* Sr₂NF [No. 166]: HSEsol volume per atom 18 Å^3/atom
* K3W5O15 [P4/mbm]: DFT-r2SCAN (remark: the magnetic order is undecided) magnetic moment per atom 0.0 μ_B/atom
* Rb3IrO2 [P42/mnm]: DFT-r2SCAN ρ_calc 5.21 g/cm³, energy relative to the most stable decomposition products 17 meV per atom, cohesive energy Ec 3.53 eV per atom
* LuCuMg₃S₅ [No. 156]: HSEsol calculated lowest direct bandgap 2.26 eV, ρ_calc 4.29 g/cm³, energy relative to the most stable decomposition products 51 meV per atom
* NaOH [Ama2]: r2SCAN+rVV10 calculated VBM–CBM gap 4.5 eV
* KNi₂Se₂ [No. 139]: the learned potential PET-OMATPES E(lowest other structure found) − E(crystal) from an ML potential at its own optimized geometries 15 meV per atom
* LiPdS [No. 129]: DFT-r2SCAN (remark: the magnetic order is undecided) magnetic moment per atom 0.0 μ_B/atom
* PbMgO₃ [No. 161]: DFT-HSE06 formation energy from the elements -1.6 eV per atom